[WC] Ir2RhCu in I-4m2: N(E) within ~0.2 eV of EF = 1.026 states/eV per atom, avg. Fermi velocity vF = 3.664 10⁵ m/s
[r²SCAN+rVV10] cubic Cr₆AlGe in Pm-3, no. 200: cell volume per atom = 11.7 A^3/atom
[GFN1-xTB (tight binding)] tetragonal Al₆P₅As in P-4m2, no. 115: lowest optical-branch frequency at the BZ center (negative for an imaginary mode) = 65.40 cm-1
[PBEsol+DMFT] monoclinic MoTa₂W₃ in P2/m, no. 10: max. long-lived d moment (PM state) = 0.000 μB, highest instantaneous on-site magnetic moment of the d electrons = 1.725 μB, QP mass enhancement = 1.013
[r2SCAN meta-GGA] Sr2ZrO4 in Pbam: formation energy per atom = -3.39 eV atom⁻¹
[r²SCAN+SOC] orthorhombic Zn₃SnS₂Se₂ in Cmmm, no. 65: cell volume per atom = 19.5 A^3/atom
[HSE06 hybrid DFT] Ag2ZnSiSSe3 in Cm, -1.6% biaxial strain in the (100) plane: a = 7.775 Å, lattice parameter b = 7.735 Å, lattice parameter c = 7.166 Å, mass density = 5.193 g cm⁻³, nearest-neighbor distance averaged over all atoms = 2.323 Å, min. Se–1NN distance = 2.278 Å
[LAK] L12 AgCu3 in Pm-3m, on the lattice of PdCu3: N(E) within ~0.2 eV of EF = 0.328 states/eV per atom
[EAM (force field)] orthorhombic Zr₃CuAu₅Al₃ in Imm2, no. 44: K0 = 103 GPa
[HSE06 hybrid DFT] rhombohedral BaCaS₂ in R-3m, no. 166, -0.8% equibiaxial strain in (0001): relative change in the (0001) interplanar spacing = 0.604 %
[r2SCAN meta-GGA] orthorhombic TiAuZnAl in Pmmm, no. 47, with the lattice vectors of TiAuZnGa: nearest-neighbor distance averaged over all atoms = 2.759 Å, mean bond length between the Al site and its 12 nearest neighbours = 2.808 Å
[r2SCAN meta-GGA] cubic BeZn₃Te₄ in P-43m, no. 215, -3% equibiaxial strain in (001): cell volume per atom = 26.2 A^3/atom